Within r2SCAN, SrNiRhGa2 (I-4m2) is found to have an electrons per atom (filled shells, Ni 3d) of 8.9, a band centre from the Fermi level (filled shells, Ni 3d) of -1.77 eV, an electrons per atom (filled shells, Rh 4d) of 8.5, a band centre from the Fermi level (filled shells, Rh 4d) of -2.58 eV, an electrons per atom (filled shells, Ga 4s) of 1.4 and a band centre from the Fermi level (filled shells, Ga 4s) of -6.58 eV.

Pd$_{6}$Zn$_{5}$ (Immm, No. 71) was studied in r2SCAN, where its electrons per atom (filled shells, Pd 4d) equals 9.6, its band centre from the Fermi level (filled shells, Pd 4d) equals -3.20 eV, its electrons per atom (filled shells, Zn 3d) equals 10 and its band centre from the Fermi level (filled shells, Zn 3d) equals -7.48 eV.

Within r2SCAN, DyPtSb (F-43m) is found to have an electrons per atom (filled shells, Dy 5d) of 2.2, a band centre from the valence band top (filled shells, Dy 5d) of -3.08 eV, an electrons per atom (filled shells, Pt 5d) of 9.0, a band centre from the valence band top (filled shells, Pt 5d) of -3.85 eV, an electrons per atom (filled shells, Sb 5s) of 1.5 and a band centre from the valence band top (filled shells, Sb 5s) of -10.18 eV.

C$_{16}$H$_{21}$BrO (P2$_{1}$, No. 4) was studied in r2SCAN+rVV10, where its electrons per atom (filled shells, Br 4p) equals 5.0 and its band centre from the valence band top (filled shells, Br 4p) equals -2.85 eV.

AcNp$_{2}$F$_{11}$ (Ibam, No. 72) was studied in r2SCAN+U, where its electrons per atom (filled shells, Ac 6d) equals 0.8, its band centre from the valence band top (filled shells, Ac 6d) equals -4.04 eV, its electrons per atom (filled shells, Ac 5f) equals 0.3, its band centre from the valence band top (filled shells, Ac 5f) equals -3.44 eV, its electrons per atom (filled shells, Np 6d) equals 1.1 and its band centre from the valence band top (filled shells, Np 6d) equals -4.29 eV.

Within r2SCAN, HoRuGe (Pnma, No. 62) is found to have an electrons per atom (filled shells, Ge 4p) of 2.8 and a band centre from the Fermi level (filled shells, Ge 4p) of -3.18 eV.

Within r2SCAN+U, PdCrSbO$_{6}$ (P4$_{2}$nm, No. 102) is found to have an electrons per atom (filled shells, Pd 4d) of 7.8, a band centre from the valence band top (filled shells, Pd 4d) of -4.31 eV, an electrons per atom (filled shells, Cr 3d) of 4.0, a band centre from the valence band top (filled shells, Cr 3d) of -2.38 eV, an electrons per atom (filled shells, Sb 5s) of 0.7 and a band centre from the valence band top (filled shells, Sb 5s) of -8.96 eV.

Y$_{3}$Pt$_{2}$Zn$_{4}$ (C2/m, No. 12) was studied in r2SCAN, where its electrons per atom (filled shells, Y 4d) equals 2.3, its band centre from the Fermi level (filled shells, Y 4d) equals -2.47 eV, its electrons per atom (filled shells, Pt 5d) equals 9.1, its band centre from the Fermi level (filled shells, Pt 5d) equals -3.42 eV, its electrons per atom (filled shells, Zn 3d) equals 9.9 and its band centre from the Fermi level (filled shells, Zn 3d) equals -7.39 eV.

LuIn(BO$_{3}$)$_{2}$ (R-3, No. 148) was studied in r2SCAN, where its electrons per atom (filled shells, In 5p) equals 0.7, its band centre from the valence band top (filled shells, In 5p) equals -4.02 eV, its electrons per atom (filled shells, B 2p) equals 1.0, its band centre from the valence band top (filled shells, B 2p) equals -4.46 eV, its electrons per atom (filled shells, O 2p) equals 4.9 and its band centre from the valence band top (filled shells, O 2p) equals -2.79 eV.

Within r2SCAN+rVV10, AgHgSBr (Pmma) is found to have an electrons per atom (filled shells, Ag 4d) of 9.9, a band centre from the valence band top (filled shells, Ag 4d) of -2.62 eV, an electrons per atom (filled shells, Hg 5d) of 9.9, a band centre from the valence band top (filled shells, Hg 5d) of -6.40 eV, an electrons per atom (filled shells, S 3p) of 4.8 and a band centre from the valence band top (filled shells, S 3p) of -3.02 eV.

Within r2SCAN, Ca$_{3}$CuGa$_{3}$Ge$_{2}$ (P-62m, No. 189) is found to have an electrons per atom (filled shells, Ge 4s) of 1.5, a band centre from the Fermi level (filled shells, Ge 4s) of -8.30 eV, an electrons per atom (filled shells, Ge 4p) of 3.5 and a band centre from the Fermi level (filled shells, Ge 4p) of -2.19 eV.

AgInO(SeO$_{4}$) (C2/c, No. 15) was studied in r2SCAN, where its electrons per atom (filled shells, Se 4p) equals 1.4, its band centre from the valence band top (filled shells, Se 4p) equals -7.20 eV, its electrons per atom (filled shells, O 2p) equals 4.9 and its band centre from the valence band top (filled shells, O 2p) equals -3.76 eV.

Cs$_{3}$Sr$_{2}$PaSe$_{6}$ (C2/m, No. 12) was studied in r2SCAN+rVV10, where its electrons per atom (filled shells, Cs 5p) equals 6.0, its band centre from the valence band top (filled shells, Cs 5p) equals -7.88 eV, its electrons per atom (filled shells, Pa 6d) equals 2.8, its electrons per atom (filled shells, Pa 5f) equals 1.7, its band centre from the valence band top (filled shells, Pa 5f) equals -0.57 eV and its electrons per atom (filled shells, Se 4p) equals 5.0.

Within r2SCAN, SrCa3Pt (Cmmm) is found to have an electrons per atom (filled shells, Pt 5d) of 9.6 and a band centre from the Fermi level (filled shells, Pt 5d) of -3.07 eV.

Within r2SCAN, CaZnSbF (P4/nmm, No. 129) is found to have an electrons per atom (filled shells, Zn 3d) of 10, a band centre from the valence band top (filled shells, Zn 3d) of -7.79 eV, an electrons per atom (filled shells, Sb 5s) of 1.8, a band centre from the valence band top (filled shells, Sb 5s) of -9.51 eV, an electrons per atom (filled shells, Sb 5p) of 4.7 and a band centre from the valence band top (filled shells, Sb 5p) of -2.71 eV.

Within r2SCAN+U, CsFeOsO$_{6}$ (P312, No. 149) is found to have an electrons per atom (filled shells, Cs 5p) of 6.0, a band centre from the valence band top (filled shells, Cs 5p) of -6.14 eV, an electrons per atom (filled shells, Fe 3d) of 5.6, a band centre from the valence band top (filled shells, Fe 3d) of -5.58 eV, an electrons per atom (filled shells, Os 5d) of 4.6 and a band centre from the valence band top (filled shells, Os 5d) of -6.07 eV.

Sr$_{3}$MgPt$_{8}$ (R3m, No. 160) was studied in r2SCAN, where its electrons per atom (filled shells, Pt 5d) equals 9.2 and its band centre from the Fermi level (filled shells, Pt 5d) equals -3.19 eV.

Ti$_{4}$TaIr (C2/m, No. 12) was studied in r2SCAN, where its electrons per atom (filled shells, Ti 3d) equals 2.9, its band centre from the Fermi level (filled shells, Ti 3d) equals -1.55 eV, its electrons per atom (filled shells, Ta 5d) equals 4.2, its band centre from the Fermi level (filled shells, Ta 5d) equals -1.90 eV, its electrons per atom (filled shells, Ir 5d) equals 7.9 and its band centre from the Fermi level (filled shells, Ir 5d) equals -3.70 eV.

Within r2SCAN, Ca2Ni4GeSi3 (P-4m2) is found to have an electrons per atom (filled shells, Ni 3d) of 8.9, a band centre from the Fermi level (filled shells, Ni 3d) of -2.28 eV, an electrons per atom (filled shells, Ge 4s) of 1.5, a band centre from the Fermi level (filled shells, Ge 4s) of -9.13 eV, an electrons per atom (filled shells, Ge 4p) of 3.2 and a band centre from the Fermi level (filled shells, Ge 4p) of -3.74 eV.

Within r2SCAN, FeNiIrZn (I-4m2, No. 119) is found to have an electrons per atom (filled shells, Zn 3d) of 9.9 and a band centre from the Fermi level (filled shells, Zn 3d) of -7.37 eV.

NdCrOSe$_{2}$ (C2/m, No. 12) was studied in r2SCAN, where its electrons per atom (filled shells, Nd 5d) equals 1.4, its band centre from the Fermi level (filled shells, Nd 5d) equals -4.13 eV, its electrons per atom (filled shells, Cr 3d) equals 4.5, its band centre from the Fermi level (filled shells, Cr 3d) equals -2.78 eV, its electrons per atom (filled shells, O 2p) equals 4.9 and its band centre from the Fermi level (filled shells, O 2p) equals -4.51 eV.

Within r2SCAN+rVV10, CuAlTe2 (I-42d) is found to have an electrons per atom (filled shells, Cu 3d) of 9.8, a band centre from the valence band top (filled shells, Cu 3d) of -2.12 eV, an electrons per atom (filled shells, Al 3p) of 1.8, an electrons per atom (filled shells, Te 5s) of 1.7, a band centre from the valence band top (filled shells, Te 5s) of -11.83 eV and an electrons per atom (filled shells, Te 5p) of 4.5.

Within r2SCAN, Sc$_{5}$TiAs$_{6}$ (C2/m, No. 12) is found to have an electrons per atom (filled shells, Sc 3d) of 1.8, an electrons per atom (filled shells, Ti 3d) of 2.7, a band centre from the Fermi level (filled shells, Ti 3d) of -2.71 eV, an electrons per atom (filled shells, As 4s) of 1.6, a band centre from the Fermi level (filled shells, As 4s) of -11.15 eV and an electrons per atom (filled shells, As 4p) of 4.0.

Y$_{3}$Ag$_{2}$Ga$_{4}$ (C2/m, No. 12) was studied in r2SCAN, where its electrons per atom (filled shells, Ga 4p) equals 2.4 and its band centre from the Fermi level (filled shells, Ga 4p) equals -2.70 eV.

La$_{3}$Pt$_{4}$As$_{2}$ (C2/m, No. 12) was studied in r2SCAN, where its electrons per atom (filled shells, As 4s) equals 1.5, its band centre from the Fermi level (filled shells, As 4s) equals -11.48 eV, its electrons per atom (filled shells, As 4p) equals 3.7 and its band centre from the Fermi level (filled shells, As 4p) equals -3.50 eV.

Within r2SCAN, KGdPdO$_{3}$ (C2/m, No. 12) is found to have an electrons per atom (filled shells, K 3p) of 5.9, a band centre from the valence band top (filled shells, K 3p) of -13.08 eV, an electrons per atom (filled shells, Gd 5d) of 1.2, a band centre from the valence band top (filled shells, Gd 5d) of -3.29 eV, an electrons per atom (filled shells, Gd 4f) of 7.1 and a band centre from the valence band top (filled shells, Gd 4f) of -3.32 eV.

NbRhS$_{4}$ (Pmn2$_{1}$, No. 31) was studied in r2SCAN+rVV10, where its electrons per atom (filled shells, Rh 4d) equals 7.7, its band centre from the valence band top (filled shells, Rh 4d) equals -3.18 eV, its electrons per atom (filled shells, Nb 4d) equals 3.9, its electrons per atom (filled shells, S 3p) equals 4.4 and its band centre from the valence band top (filled shells, S 3p) equals -3.14 eV.

Within r2SCAN+rVV10, NH$_{4}$W(N$_{2}$H$_{5}$)S$_{4}$ (Pnma, No. 62) is found to have an electrons per atom (filled shells, W 5d) of 4.6, a band centre from the valence band top (filled shells, W 5d) of -3.15 eV, an electrons per atom (filled shells, N 2p) of 3.9, a band centre from the valence band top (filled shells, N 2p) of -8.18 eV, an electrons per atom (filled shells, H 1s) of 0.5 and a band centre from the valence band top (filled shells, H 1s) of -8.55 eV.

Within r2SCAN, SrRh$_{4}$Sn$_{6}$ (I-42m, No. 121) is found to have an electrons per atom (filled shells, Rh 4d) of 8.5, a band centre from the Fermi level (filled shells, Rh 4d) of -2.92 eV, an electrons per atom (filled shells, Sn 5s) of 1.5, a band centre from the Fermi level (filled shells, Sn 5s) of -7.83 eV, an electrons per atom (filled shells, Sn 5p) of 2.6 and a band centre from the Fermi level (filled shells, Sn 5p) of -3.36 eV.

Within r2SCAN, Ca$_{3}$AuGa$_{3}$Sn$_{2}$ (P-62m, No. 189) is found to have an electrons per atom (filled shells, Sn 5s) of 1.5, a band centre from the Fermi level (filled shells, Sn 5s) of -7.40 eV, an electrons per atom (filled shells, Sn 5p) of 3.5 and a band centre from the Fermi level (filled shells, Sn 5p) of -2.18 eV.

Ca2FeRhSn4 (Amm2) was studied in r2SCAN, where its electrons per atom (filled shells, Fe 3d) equals 6.8, its band centre from the Fermi level (filled shells, Fe 3d) equals -2.56 eV, its electrons per atom (filled shells, Rh 4d) equals 8.6, its band centre from the Fermi level (filled shells, Rh 4d) equals -2.46 eV, its electrons per atom (filled shells, Sn 5s) equals 1.5 and its band centre from the Fermi level (filled shells, Sn 5s) equals -7.56 eV.

Within r2SCAN+rVV10, Ba2ZnAs2 (Cmc21) is found to have an electrons per atom (filled shells, Ba 5p) of 6.0, a band centre from the valence band top (filled shells, Ba 5p) of -13.44 eV, an electrons per atom (filled shells, Zn 3d) of 10, a band centre from the valence band top (filled shells, Zn 3d) of -7.31 eV, an electrons per atom (filled shells, As 4s) of 1.8 and a band centre from the valence band top (filled shells, As 4s) of -9.99 eV.